Computed values

## rubidium silver chromium fluoride (RbAgCrF6) [Imma, no. 74]
PBE+U results
largest on-site spin moment: 2.850 Bohr magnetons

## Zn2GeHfO6 [R3, no. 146]
HSE results
computed direct gap Eg,dir: 4.789 eV

## Sr-Cd-Al-Bi compound Sr2CdAlBi4 [I-4m2, no. 119], under biaxial strain of -3% in the (001) plane
GGA-PBE results
V/N: 30.8 Å³ per atom

## aluminum selenide [R-3c, no. 167]
GGA-PBE results
computed direct gap Eg,dir: 1.344 eV
lab value: Al2Se3 (defect wurtzite, P63mc): band gap = 3.1 eV (300 K)